Calculated properties

According to PBE, B4In2Mn3V (space group Cm) (remark: doubtful) has an energy of mixing from Mn2InB2 and V2InB2 in the Cmmm structure of 5.499 meV/atom.